DFT results

| compound | system | method | remark | result |
|---|---|---|---|---|
| amorphous SiO2 surface with an OH density of 4.1 nm⁻² | reaction toluidine → C7H8N* + H* (by N-H scission, opening one of the surface's Si-O bonds; toluidine = p-toluidine), 1.45 nm² surface unit cell, gas-phase pressure of 10 Pa | transition-state theory on optB88-vdW//r2SCAN+rVV10 | r2SCAN+rVV10 missed its lab check on sticking probabilities; one patch of a glass that a learned potential made; the product can fall back, so it assumes a further step that takes 1 s; the slab has a lower form; with estimated vibrations | log10(r_net / s⁻¹) per site at 150 °C, competing reactions neglected -10.6; log10(r_net / s⁻¹) per site at 250 °C, competing reactions neglected -10.8; log10(r_net / s⁻¹) per site at 350 °C, competing reactions neglected -11.5; log10(r_net / s⁻¹) per site at 450 °C, competing reactions neglected -12.0 |
| H/Si(110) (1 H on each first-layer Si) | reaction Si-H* + aniline → Si-NHPh* + H2, 1.25 nm² surface unit cell, gas-phase pressure of 10 Pa | transition-state theory on r2SCAN+rVV10 | this method missed its lab check on sticking probabilities; with estimated vibrations | log10(r_net / s⁻¹) per site at 150 °C, competing reactions neglected -20.7; log10(r_net / s⁻¹) per site at 250 °C, competing reactions neglected -16.9; log10(r_net / s⁻¹) per site at 350 °C, competing reactions neglected -14.4; log10(r_net / s⁻¹) per site at 450 °C, competing reactions neglected -12.5 |
| amorphous Al2O3 surface with an OH density of 7.2 nm⁻² | reaction O-H* + MoCl5 → O-MoCl4* + HCl at a full inhibitor layer of phenol (bound by phenol + OH* → C6H5O* + H2O; 3.6 per nm²), less one molecule per cell,, 1.11 nm² surface unit cell, gas-phase pressure of 10 Pa | transition-state theory on rev-vdW-DF2//r2SCAN+rVV10 | not checked against measurements; one patch of a glass that a learned potential made; the slab has a lower form; with estimated vibrations | log10(r_net / s⁻¹) per site at 250 °C, competing reactions neglected 1.5; log10(r_net / s⁻¹) per site at 400 °C, competing reactions neglected 1.1; log10(r_net / s⁻¹) per site at 550 °C, competing reactions neglected 0.8 |
| amorphous HfO2 surface with an OH density of 6.7 nm⁻² | reaction O-H* + Ru(EtCp)2 → O-Ru(EtCp)* + EtCpH (Ru(EtCp)2 = bis(ethylcyclopentadienyl)ruthenium) at a full inhibitor layer of bis(dimethylamino)dimethylsilane (bound by SiMe2(NMe2)2 + H* → SiC4H12N* + C2H7N; 1.7 per nm²), 1.19 nm² surface unit cell, gas-phase pressure of 10 Pa | transition-state theory on HSE06-D3(BJ)//r2SCAN+rVV10 | not checked against measurements; a surface atom is drawn up, over an unknown barrier; an unconfirmed saddle; one patch of a glass that a learned potential made; the separated products may be too high; with estimated vibrations | log10(r_net / s⁻¹) per site at 150 °C, competing reactions neglected -40.1; log10(r_net / s⁻¹) per site at 250 °C, competing reactions neglected -32.8; log10(r_net / s⁻¹) per site at 350 °C, competing reactions neglected -27.8 |
| a-Si3N4 with 4.3 NH2/nm² and 4.3 NH/nm² | reaction N-[C3H7Cl2Si]* + HfCl4 → N-HfCl3* + [C3H7Cl2Si]Cl at a full inhibitor layer of trichloro(propyl)silane (bound by Si(nPr)Cl3 + H* → SiC3H7Cl2* + HCl; 2.6 per nm²), 1.16 nm² surface unit cell, gas-phase pressure of 10 Pa | transition-state theory on ωB97M-V//r2SCAN+rVV10 | not checked against measurements; a higher saddle may lie on the way; its edge-sharing tetrahedra may be unusually reactive; one patch of a glass that a learned potential made; the slab has a lower form; with estimated vibrations | log10(r_net / s⁻¹) per site at 150 °C, competing reactions neglected -27.5; log10(r_net / s⁻¹) per site at 250 °C, competing reactions neglected -22.6; log10(r_net / s⁻¹) per site at 350 °C, competing reactions neglected -19.3 |
| bare (111) face of copper | reaction Hf(NMe2)4 → C8H23HfN4* + H* (by C-H scission; Hf(NMe2)4 = tetrakis(dimethylamido)hafnium) at a full inhibitor layer of ethanethiol (bound by EtSH → C2H5S* + ½ H2; 6.1 per nm²), less one molecule per cell,, 1.48 nm² surface unit cell, gas-phase pressure of 10 Pa | transition-state theory on rev-vdW-DF2//r2SCAN+rVV10 | not checked against measurements; a product has no bond to the surface, and might desorb; an unconfirmed saddle; assumes that the H is carried off; with estimated vibrations | log10(r_net / s⁻¹) per site at 150 °C, competing reactions neglected -15.6; log10(r_net / s⁻¹) per site at 250 °C, competing reactions neglected -13.6; log10(r_net / s⁻¹) per site at 350 °C, competing reactions neglected -12.3 |
| bare (0001) face of ruthenium | reaction RuO4 → RuO3* + O* at a full inhibitor layer of 3-hexyne (bound by hexyne → C6H9* + ½ H2; 3.2 per nm²), less one molecule per cell,, 1.57 nm² surface unit cell, gas-phase pressure of 10 Pa | transition-state theory on optB88-vdW//r2SCAN+rVV10 | not checked against measurements; from a constrained structure, not a true saddle; other bonds change too; with estimated vibrations | log10(r_net / s⁻¹) per site at 150 °C, competing reactions neglected 4.3; log10(r_net / s⁻¹) per site at 250 °C, competing reactions neglected 4.3; log10(r_net / s⁻¹) per site at 350 °C, competing reactions neglected 4.2 |
| bare (110) face of tungsten | reaction Ru(tmm)(CO)3 → Ru(tmm)(CO)2* + CO* (Ru(tmm)(CO)3 = tricarbonyl(trimethylenemethane)ruthenium) at a full inhibitor layer of acetic acid (bound by AcOH → C2H3O2* + ½ H2; 7.4 per nm²), 1.48 nm² surface unit cell, gas-phase pressure of 10 Pa | transition-state theory on r2SCAN+rVV10 | not checked against measurements; from a constrained structure, not a true saddle; the final products' energy is unknown; with estimated vibrations | log10(r_net / s⁻¹) per site at 150 °C, competing reactions neglected -80.0; log10(r_net / s⁻¹) per site at 250 °C, competing reactions neglected -65.3; log10(r_net / s⁻¹) per site at 350 °C, competing reactions neglected -55.3 |
| amorphous TiO2 surface with an OH density of 4.1 nm⁻² | reaction O-[C4H12NSi]* + Ti(NMe2)4 → O-Ti(NMe2)3* + [C4H12NSi]NMe2* (Ti(NMe2)4 = tetrakis(dimethylamido)titanium) at a full inhibitor layer of bis(dimethylamino)dimethylsilane (bound by SiMe2(NMe2)2 + H* → SiC4H12N* + C2H7N; 2.0 per nm²), less one molecule per cell,, 1.46 nm² surface unit cell, gas-phase pressure of 10 Pa | transition-state theory on rev-vdW-DF2//r2SCAN+rVV10 | not checked against measurements; from a constrained structure, not a true saddle; one patch of a glass that a learned potential made; the product can fall back, so it assumes a further step that takes 1 s; the true top may be higher; with estimated vibrations | log10(r_net / s⁻¹) per site at 150 °C, competing reactions neglected -16.6; log10(r_net / s⁻¹) per site at 250 °C, competing reactions neglected -14.9; log10(r_net / s⁻¹) per site at 350 °C, competing reactions neglected -15.0 |
| a-WO3 with 4.1 OH/nm² (W native oxide model) | reaction O-H* + Ru(cymene)(chd) → O-Ru(chd)(cymene·H)* (Ru(cymene)(chd) = (1,3-cyclohexadiene)(p-cymene)ruthenium), 1.46 nm² surface unit cell, gas-phase pressure of 10 Pa | transition-state theory on HSE06-D3(BJ)//r2SCAN+rVV10 | r2SCAN+rVV10 missed its lab check on sticking probabilities; a lower path may exist; an electron probably moves on adsorption; its electronic state is in doubt; one patch of a glass that a learned potential made; the adsorbed molecule is an ion; the product can fall back, so it assumes a further step that takes 1 s | log10(r_net / s⁻¹) per site at 150 °C, competing reactions neglected -10.3; log10(r_net / s⁻¹) per site at 250 °C, competing reactions neglected -8.5; log10(r_net / s⁻¹) per site at 350 °C, competing reactions neglected -7.3; log10(r_net / s⁻¹) per site at 450 °C, competing reactions neglected -7.4 |
| bare (110) face of molybdenum | reaction MoOCl4 → MoOCl3* + Cl* at a full inhibitor layer of acetic acid (bound by AcOH → C2H3O* + O* + ½ H2; 3.9 per nm²), 1.54 nm² surface unit cell, gas-phase pressure of 10 Pa | transition-state theory on rev-vdW-DF2//r2SCAN+rVV10 | not checked against measurements; from a constrained structure, not a true saddle; other bonds change too; with estimated vibrations | log10(r_net / s⁻¹) per site at 250 °C, competing reactions neglected 4.2; log10(r_net / s⁻¹) per site at 400 °C, competing reactions neglected 4.1; log10(r_net / s⁻¹) per site at 550 °C, competing reactions neglected 3.5 |
| clean TiN (100) facet | reaction MoCl5 → MoCl4* + Cl* at a full inhibitor layer of butyltrihydroxysilane (bound by Si(nBu)(OH)3 → SiC4H11O3* + ½ H2; 5.6 per nm²), 1.78 nm² surface unit cell, gas-phase pressure of 10 Pa | transition-state theory on rev-vdW-DF2//r2SCAN+rVV10 | not checked against measurements; a surface atom is drawn up, over an unknown barrier; from a constrained structure, not a true saddle; its electronic state is in doubt; the adsorbed precursor is ionized, so this holds only at about one per cell; the final products' energy is unknown; with estimated vibrations | log10(r_net / s⁻¹) per site at 250 °C, competing reactions neglected -50.2; log10(r_net / s⁻¹) per site at 400 °C, competing reactions neglected -39.5; log10(r_net / s⁻¹) per site at 550 °C, competing reactions neglected -32.7 |